| compound | space group | case | functional | mean atomic volume [Å³ per atom] |
|---|---|---|---|---|
| Ba2AlBiO6 (barium aluminum bismuth oxide) | Fm-3m | - | SOGGA | 13.2 |
| Au3Cu4Si (gold copper silicide) | P4/mmm | P = 9 GPa | DFT-PBEsol | 13.1 |
| V2Rh2In | I4/mmm | - | HSE12s | 14.5 |
| La2FeCoO6 | R-3 | - | SOGGA | 11.1 |
| AlIn3As2Sb2 | P-4m2 | uniaxial strain ε = +1.2% along [100] | MACE-MPA-0+D3(BJ) (machine-learned potential) | 29.9 |
| HfSnPtTe6 (hafnium tin platinum telluride) | P3m1 | - | rev-vdW-DF2 | 29.2 |
| intermetallic Au3Ni4 | C2/m | treated as non-magnetic | DFT-PBEsol | 13.2 |
| SrBaTe2O8 | P-3m1 | - | SevenNet-0 (machine-learned potential) | 21.4 |
| Li4CdN2 (lithium cadmium nitride) | C2/m | (0001) biaxial strain, ε = +1.2% | DFT-r2SCAN | 11.2 |
| MgZn4S3Se2 | R3m | - | DFT-r2SCAN | 21.4 |
| RbAg3I6 | Cmmm | - | PET-MAD-S 1.6 (machine-learned potential) | 38.1 |
| SrLaZn2Si2 | P-3m1 | - | DFT-PBEsol | 22.4 |